Calculated properties

Crystal; Symmetry; System; Method; Remark; Result; measured
GaPdV; P-62m, no. 189; -; MACE-MPA-0 (machine-learned potential); -; bulk modulus B 123 GPa; -
CrGe2; P6222, no. 180; -; r2SCAN+rVV10; -; reciprocal of the direction-averaged inverse hole effective mass 1.357 m0; -
ThCr2Si2-type Co2SrSi2; -; -; rSCAN; -; mean density of states in a window of roughly ±0.2 eV centred on E_F 0.347 states/eV per atom; -
Pt2Zr2S2Te3Se3; Cm, no. 8; -; rVV10; -; volume per atom 24.9 Å^3/atom; -
Zr2S; P63/mmc, no. 194; ε = +1.5% along [0001], all other strain components zero; GFN1-xTB (tight binding); -; lowest optical phonon frequency at Γ (imaginary shown as negative) 37.37 1/cm; -
Mg4Rh3Cu; R-3m; -; r2SCAN; -; formation enthalpy -0.42 eV atom⁻¹; -
Zn5Au; P-62m, no. 189; under 2.5 GPa; r2SCAN; -; "unit-cell edge length a 4.752 Å; lattice parameter c 4.356 Å; crystal density 10.21 g/cc; mean nearest-neighbour distance 2.687 Å; shortest center-to-vertex distance in the Au coordination polyhedron 2.719 Å; maximum first-shell Au–neighbour separation r_max 2.744 Å"; -
SnSiO4; I-4, no. 82; -3.6% [100] uniaxial strain; N12; -; calculated minimum direct band gap 3.772 eV; -
Sr2O5I; C2; -; SevenNet-0 (machine-learned potential); without LO-TO splitting; top zone-centre optical mode 625 1/cm; -
HgCu2SiSe2S2; Fmm2, no. 42; -; HSE06; -; electron band mass 0.17 m0; -
Zr3TiO8; P-43m; -; r2SCAN; -; "unit-cell edge length a 5.078 Å; crystal density 5.702 g/cc; mean nearest-neighbour distance 2.000 Å"; -
Cs3FI2; P-3m1, no. 164; -; rSCAN; doubtful: it includes the strain energy of another functional's geometry; formation enthalpy -2.10 eV atom⁻¹; -
InPS3Se; P1, no. 1; -3% [001] uniaxial strain; evGW@r2SCAN; -; calculated minimum direct band gap 4.009 eV; -
Sc2Ba2AsP; Imma, no. 74; -; r2SCAN; without LO-TO splitting; top zone-centre optical mode 300 1/cm; -
Mn4GaAl; Cmmm; -; PBEsol+DMFT; -; "maximum dynamically screened moment of a d shell in the paramagnetic state 0.434 Bohr magnetons; maximum equal-time d-shell moment 2.040 Bohr magnetons; mass enhancement m*/m 1.548"; -
Ag2SiSe3; P21/c, no. 14; ε = -3.6% along [010], all other strain components zero; r2SCAN50; -; calculated minimum direct band gap 4.536 eV; -
zincblende BeS; -; -; PET-OMat-S+D3(BJ) (machine-learned potential); -; "isotropic average of the lattice thermal conductivity tensor at 300 K 214.9 W/m-K; directionally averaged lattice thermal conductivity at 300 K without isotope scattering 238.4 W/m-K"; -
CsNaCdS2; I-4m2; -; PET-OMAD-S (machine-learned potential); -; lowest optical phonon frequency at Γ (imaginary shown as negative) 41.22 1/cm; -
CuIr7; Fm-3m, no. 225; -; PBEsol; -; room-temperature resistivity 14.2 μΩ-cm; -
Ni2GeO4; Fd-3m, no. 227; (001) plane strained biaxially by +1%; mTASK; -; largest single-site spin moment (m_max) 1.732 Bohr magnetons; unstrained Ni2GeO4 (cubic, Fd-3m): ordered moment = 2.2 μB (for Ni, 4.2 K)
NiPdGe2; Pmc21, no. 26; -; r2SCAN; -; formation enthalpy -0.33 eV atom⁻¹; -
BaCo2Ge2; I4/mmm; -; PBEsol; -; lowest optical phonon frequency at Γ (imaginary shown as negative) 108.6 1/cm; -
Cu2Ga2SeS3; C2; -; HSE06; -; "average bond length from Se to its 4 closest atoms 2.425 Å; average bond length from S to its 4 closest atoms 2.313 Å"; -
AlSiS3; P-31m, no. 162; -; HSE06+D3; -; lowest optical phonon frequency at Γ (imaginary shown as negative) 149.7 1/cm; -
Tl3NbSe4; I-43m; -; PET-OMat-S (machine-learned potential); -; volume per atom 32.7 Å^3/atom; -
Ga2Ta; P4/mmm, no. 123; -; PBEsol; -; (ρλ)_c 7.334 10⁻¹⁶ Ω m²; -
Al2InScN4; P-4m2, no. 115; (001) plane strained biaxially by +1.6%; PET-OMat-S (machine-learned potential); -; volume per atom 13.0 Å^3/atom; -
Cd4BeSSe4; R3m, no. 160; -; r2SCAN; -; "lowest optical phonon frequency at Γ (imaginary shown as negative) 25.05 1/cm; orientationally averaged electronic relative permittivity ε_r,∞ 6.146; long-wavelength refractive index n_∞ averaged over polarisation directions 2.479"; -
Zn4YMg; P6/mmm, no. 191; -; MS2; -; volume per atom 17.9 Å^3/atom; -
ZnS; R3m, no. 160; (0001) plane strained biaxially by +1.5%; PET-OMAD-S (machine-learned potential); -; "strain energy E_s 4.039 meV/atom; average in-plane normal stress (+ tensile, − compressive) 2.215 GPa"; -
AlCuIr2; P4mm, no. 99; -; HSE06; doubtful: it includes the strain energy of another functional's geometry; formation enthalpy -0.25 eV atom⁻¹; -
CuNi2Hf; I4/mmm, no. 139; -; HSE06; without LO-TO splitting; top zone-centre optical mode 211 1/cm; -